Q: What does DFT-PBEsol give for the band of the O-H stretch of weakly hydrogen-bonded OH bonded to Al (one mode per cell) at the reacting site after the step O-H* + HfCl4 → O-HfCl3* + HCl on hydroxylated α-Al2O3(1-102) slab bearing 4.1 terminal and 4.1 bridged OH per square nanometer of surface (1.2 nm² cell) (remark: not checked against measurements; the product may have lower forms; rough, from few k-points)?
A: The in-plane infrared intensity I_x + I_y per cell is 160 km/mol.

Task: estimate the DFT-HSE06 result for interstitial H near the interface of GeO2 on Ge(111) (2.2 Å into the amorphous GeO2 from interface 1, bonded to 1 O at charge +1, bonded to 1 O at charge -1) (remark: one site in one model; the H stays a proton, with its electrons on the stack's own atoms; this method missed its lab check; includes rebonding).
Answer: configuration-coordinate difference ΔQ between the +1 and -1 charge states 19.2 amu^½ Å

Task: estimate the r²SCAN+rVV10 result for polar orthorhombic (Pca21) ZrO2 with Ca on 6.25% of the cation sites and Nb on 12.5% of the cation sites (stress-free, one quasi-random Zr26Nb4Ca2O64 cell, uniform polarization reversal through the tetragonal structure).
Answer: transition-state cell volume normalized per cation site 34.05 Å^3 and calculated band gap E_g (at the transition state) 3.5 eV

Task: estimate the transition-state theory on r²SCAN+rVV10 result for the etch step *TiF + HCl(g) → *TiF-Cl + H (on 1 O) (HCl splitting its H-Cl bond) on rutile TiO2(110) after surface fluorination to a terminal F coverage of 5.2/nm² and a bridging F coverage of 5.2/nm² (1.15 nm² cell) (remark: not checked against measurements; sensitive to the slab's thickness; the surface is metastable, as it has a lower form).
Answer: log10 of the rate in s⁻¹ at which a free site reacts over the barrier with the gas at 1 Torr, 25 °C -19.8, log10 of the rate in s⁻¹ at which a free site reacts over the barrier with the gas at 1 Torr, 250 °C -10.3, log10 of the rate in s⁻¹ at which a free site reacts over the barrier with the gas at 1 Torr, 600 °C -5.2, log10(k/s⁻¹) from the adsorbed state at 25 °C -14.0 and log10(k/s⁻¹) from the adsorbed state at 250 °C -3.4